Computed values

formula; symmetry; method; calculated bandgap [eV]
Ba2Mg(BO3)2; R-3m; HSE06; 6.61